Calculated properties

Calculations on an Au atom occupying a Pt lattice site (AuPt) (next to 8 Ni and 4 Pt) in Ni₅Pt₃ (space group Cmmm) (substituted fraction x = 1/12) with N12 yield an electronic density of states near the Fermi level (within about 0.4 eV) of 1.573 states/eV per atom, a spin polarization near E_F of -40.76 %, a total magnetization of the cell of 15.28 μ_B and a highest spin moment of any atom of 0.666 μ_B.

Calculations on a neutral Pt vacancy (VPt) in PtFe₄Hf (space group F4̄3m) (24-site supercell) with rSCAN (remark: doubtful) yield a total magnetization of the cell of 38.15 μ_B.

With PET-OMAD-S (machine-learned potential), we obtain for InZn₂Ba₄ (112̄0) (space group R3̄m) (8.6 Å thick film) a surface energy σ of 0.3 J m⁻².

Calculations on Pd₄Sc₂LaMg (space group R3̄m) with r2SCAN+D3(BJ)-ATM yield an electronic density of states near the Fermi level (within about 0.2 eV) of 0.651 states/eV per atom.

Calculations on a neutral Cr vacancy in AuInCr4S8 (space group F-43m) (28-atom cell) with HSE06 yield a theoretical maximum bandgap in the neighbourhood of the Fermi energy of 0.482 eV, a theoretical electronic gap between occupied and empty levels of 0.482 eV, a total magnetization of the cell of 18 μ_B and a highest spin moment of any atom of 3.081 μ_B.

With r²SCAN, we obtain for a (0001) thin film of Ag₂Pt₃ (approx. thickness 12 Å, Ru instead of the outermost Pt) an electronic density of states near the Fermi level (within about 0.2 eV) of 0.681 states/eV per atom, a spin polarization near E_F of -41.50 % and a highest spin moment of any atom of 1.649 μ_B.

With vdW-DF3-opt1, we obtain for a neutral Cu vacancy (VCu) (site 1 of 2) in Cu₃GeTe₄ (space group I4̄2m) (pure-element reservoirs, 32-atom supercell) (remark: doubtful: it includes the strain energy of another functional's geometry) an E_f of 0.6 eV.

With PBEsol, we obtain for a (10-10) film of AuPd2InSn2 (about 12 Å thick (on the ordered crystal's own axes)) an electronic density of states near the Fermi level (within about 0.2 eV) of 0.379 states/eV per atom.

With HSE06, we obtain for a (112̄0) thin film of PtGdP (ca. 10 Å thick) a WF of 4.0 eV.

With PBEsol, we obtain for GaIr₂TiLa (100) (space group I4̄m2) (6.1 Å thick film) a surface energy σ of 1.6 J m⁻².

With HSE06, we obtain for a neutral Si vacancy (VSi) (site 2 of 5) in Ti₇WSi₅Ge₃ (space group Pm) (pure-element reservoirs, 32-atom supercell) (remark: doubtful: it includes the strain energy of another functional's geometry) an E_f of 2.1 eV.

With r2SCAN+SOC, we obtain for Ir₂Nb₂Mg (100) (space group P4/mbm) (15.3 Å thick film) a WF of 4.2 eV.

With HSE06, we obtain for Hf₄Y₂C₃N₃ (space group P2/m) an electronic density of states near the Fermi level (within about 0.4 eV) of 0.121 states/eV per atom.

Calculations on a Cd atom occupying an Al lattice site (CdAl) in Al₃CuY₃Si₂ (space group P31m) (substituted fraction x = 1/9) with PBEsol yield an electronic density of states near the Fermi level (within about 0.4 eV) of 0.425 states/eV per atom.

Calculations on a 2D sheet of Re₂SSeTe₂ (space group P1̄) (N = 2 layers) with HISS yield an electron affinity of 4.0 eV.

With r²SCAN, we obtain for InCuSeS (space group Cc) a cell volume per atom of 23 Å^3/atom.

With LDA, we obtain for Cu₄Au (010) (space group Immm) (3.5 Å thick film) (remark: doubtful) an electronic density of states near the Fermi level (within about 0.2 eV) of 0.290 states/eV per atom.

With HSE06, we obtain for Zn₄CdMg₃O₈ (space group C2) a theoretical maximum bandgap in the neighbourhood of the Fermi energy of 3.212 eV and a theoretical electronic gap between occupied and empty levels of 3.212 eV.

Calculations on Sr₂P (001) (space group Fd3̄m) (6.2 Å thick film) with r2SCAN+D3(BJ) yield a WF of 2.7 eV.

Calculations on the (001) surface of Hf2TiC2 (space group C2/m) (5.9 Å film) with HSE06 (remark: doubtful: it includes the strain energy of another functional's geometry) yield a surface energy σ of 2.2 J m⁻².

With PBEsol, we obtain for a (110) thin film of Co₂TiSi (ca. 8 Å thick) a WF of 4.4 eV.

Calculations on ZrIr2 (space group I41/amd) with HSE06 yield an electronic density of states near the Fermi level (within about 0.4 eV) of 0.437 states/eV per atom.

With PBEsol, we obtain for a Si atom occupying a P lattice site (SiP) in CuMgP (space group P4/nmm) (6.25% Si-doped) a theoretical electronic gap between occupied and empty levels of 0.000 eV.

Calculations on a Si atom occupying a Bi lattice site (SiBi) in BiIn (space group P4/nmm) (6.25% Si-doped) with PBEsol yield a unit-cell parameter a of 4.841 Å, a cell parameter along the c axis of 4.918 Å, a mean dopant–neighbour distance over the 4 closest atoms of 2.857 Å and a change in average atomic volume of -1.308 %.

Calculations on the (010) surface of SrAgBi (space group Pnma) (9.9 Å film) with PBEsol yield a surface energy σ of 0.7 J m⁻².

With WC, we obtain for a Mn atom occupying an Au lattice site (MnAu) in AuCo₃N (space group Pm3̄m) (substituted fraction x = 1/8) an electronic density of states near the Fermi level (within about 0.4 eV) of 1.067 states/eV per atom, a spin polarization near E_F of -55.86 %, a total magnetization of the cell of 35.41 μ_B and a highest spin moment of any atom of 3.417 μ_B.

With r2SCAN+rVV10, we obtain for Ni₃Fe₂Ca (space group P6/mmm) an electronic density of states near the Fermi level (within about 0.4 eV) of 0.510 states/eV per atom, a spin polarization near E_F of -48.89 % and a highest spin moment of any atom of 3.013 μ_B.

Calculations on a Ta atom occupying a Hf lattice site (TaHf) (15-fold site) in Sn₂AlHf₅ (space group C2/c) (substituted fraction x = 1/20) with OFR2 (remark: doubtful: it includes the strain energy of another functional's geometry) yield a substitutional energy of 0.6 eV.

With HSE06, we obtain for SnSi₄C₂Ge₃ (space group Imm2) (remark: doubtful) an electronic density of states near the Fermi level (within about 0.2 eV) of 0.096 states/eV per atom.

With r2SCAN+rVV10, we obtain for a neutral Te interstitial (Teᵢ) in Pt₃V₂Se₅Te₅ (space group P1) (pure-element reservoirs, 30-atom supercell) (remark: doubtful: it includes the strain energy of another functional's geometry) an E_f of 3.0 eV.

With PBEsol, we obtain for FeRuLaSi₂ (space group I4̄m2) a unit-cell parameter a of 4.104 Å, a cell parameter along the c axis of 9.852 Å, a crystal density of 7.044 g/cm3, an average nearest-neighbor distance of 2.501 Å and a shortest interatomic distance of 2.324 Å.

Calculations on a Sc atom occupying a Ta lattice site (ScTa) (site 1 of 2) in Mo₁₃Ta₃ (space group Amm2) (substituted fraction x = 1/6) with r²SCAN (remark: doubtful) yield a substitutional energy of 0.9 eV.